Simulation summary

crystal & symmetry & functional & remark & density of states within about 0.2 eV of the Fermi level [states/eV per atom] \\
\hline
ScTa6Nb2 & P-3m1 & SCAN & doubtful & 1.173 \\